* pristine molybdenum (110) substrate, N atom (bonded to 2 C and Hf) of intact adsorbed Hf(NEtMe)4, at a coverage of 0.65/nm²: RPBE ΔSCF on r2SCAN+rVV10 geometries (remark: its lab check passed, but had no case like this; the hole is probably overscreened in this small cell; a charge-transfer final state, so the main line may lie higher) N 1s binding energy (referenced to the Fermi level, calibrated to one measured line) 398.15 eV
* pristine InP(110), N atom (bonded to 2 C and Hf, and to In of the surface; one of 2 alike) of intact adsorbed Hf(NMe2)4, at a coverage of 0.68/nm²: PBEsol ΔSCF on r2SCAN+rVV10 geometries (remark: its lab check passed, but had no case like this) BE(N 1s) relative to E_vac of the surface prior to adsorption (single-line experimental calibration) 403.51 eV
* pristine tungsten (110) substrate, N atom (bonded to 2 C and Ta; one of 2 alike) of intact adsorbed Ta(NMe2)5, at a coverage of 0.88/nm²: r2SCAN ΔSCF on r2SCAN+rVV10 geometries (remark: its lab check passed, but had no case like this; partly dissociated, with a bond stretched by over 18%; at best metastable, as a reacted form is lower; the hole is probably overscreened in this small cell; a charge-transfer final state, so the main line may lie higher) N 1s binding energy (referenced to the Fermi level, calibrated to one measured line) 398.02 eV
* p(2×2)-O/Ir(111) (0.25 ML, fcc hollow), N atom (in C3CoNO4; bonded to O and Co, and to Ir of the surface) of reacted Co(CO)3(NO) (split into C2CoNO3 (on Ir) and CO (on Ir and O)), at a coverage of 0.98/nm²: RPBE ΔSCF on r2SCAN+rVV10 geometries (remark: its lab check passed, but had no case like this; other products may be lower) N 1s binding energy (referenced to the Fermi level, calibrated to one measured line) 400.01 eV
* Si(100)-(2×1) slab with one OH at the same end of every dimer in a row and one H at the opposite end, N atom (in C16H41HfN4; bonded to H, 2 C and Hf) of reacted Hf(NEt2)4 (turned into C16H41HfN4 (with H from the slab, on O)), at a coverage of 0.42/nm²: r2SCAN ΔSCF on r2SCAN+rVV10 geometries (remark: its lab check passed, but had no case like this; the surface is metastable, as it has a lower form; other products may be lower) BE(N 1s) relative to E_vac of the surface prior to adsorption (single-line experimental calibration) 404.12 eV
* SiO2 (amorphous, 4.1 surface F per nm²), N atom (in C8H24MoN4; bonded to 2 C and Mo, and to Si of the surface) of reacted Mo(NMe2)4 (inserted into a surface Si-O bond), at a coverage of 0.69/nm²: HSE06 ΔSCF on r2SCAN+rVV10 geometries (remark: its lab check passed, but had no case like this; one small patch, and a learned potential made the glass; the surface is metastable, as it has a lower form; other products may be lower) BE(N 1s) relative to E_vac of the surface prior to adsorption (single-line experimental calibration) 405.20 eV
* amorphous SiO2 on amorphous InGaZnO4, added N atom (bonded to 1 H at 1.02 Å and 3 In at 2.14 to 2.18 Å; 1.2 Å into the amorphous InGaZnO4 from the interface) at an O vacancy with added NH (charge 0; 1.6 Å into the amorphous InGaZnO4 from the interface) in a stack: r2SCAN ΔSCF on HSE06 geometries (remark: atoms' shifts narrowly missed their lab check; one small model of the interface) N 1s photoelectron binding energy Eb (from the a-InGaZnO4 valence-band top, scale anchored to one experimental line) 395.89 eV
* bare monoclinic ZrO2(-111), N atom (in C2H6N; bonded to 2 C, and to Zr of the surface; N-C 1.44 to 1.45 Å, N-surface Zr 2.09 Å) of the adsorbed product of the step Hf(NMe2)3* → Hf(NMe2)2* + NMe2* (earlier: Hf(NMe2)4 dissociates at its bond to NMe2), coverage 0.75 per nm²: HSE06 ΔSCF on r2SCAN+rVV10 geometries (remark: its lab check passed, but had no case like this; the product may have lower forms) BE(N 1s) relative to E_vac of the surface prior to adsorption (single-line experimental calibration) 402.07 eV